First-principles data

At the rev-vdW-DF2 level, an ordered monolayer of the carboxylic acid C11H5F17O2 (R-COOH → RCOO* + H*, R = 1H,1H,2H,2H-perfluorodecyl, H* on a surface anion) on bare anatase TiO2(101) (3.45 molecules per nm², 2 per cell) shows a n(gauche) for the tail bonds of 0 per cell, a mean molecule–substrate bond count of 1.5 per molecule and a bond length ⟨r(O_mol–Ti_surf)⟩ of 2.05 Å.